Within r2SCAN+rVV10, orthorhombic Cs2TcP2 (space group Ibam) is found to have an unscreened plasma frequency of 1.86 eV, a √⟨v_F²⟩ of 2.60 ×10⁵ m/s, a ρλ of 43.3 ×10⁻¹⁶ Ω m², a minimum plasma frequency of 0.47 eV, a largest principal plasma frequency of 3.09 eV and a ρλ product along the best axis of 17.1 ×10⁻¹⁶ Ω m². Within r²SCAN, Ta6Nb5Sb (space group Immm) is found to have an unscreened plasma frequency of 3.07 eV, a √⟨v_F²⟩ of 2.47 ×10⁵ m/s, a ρλ of 14.2 ×10⁻¹⁶ Ω m², a minimum plasma frequency of 2.94 eV, a largest principal plasma frequency of 3.15 eV and a ρλ product along the best axis of 14.0 ×10⁻¹⁶ Ω m².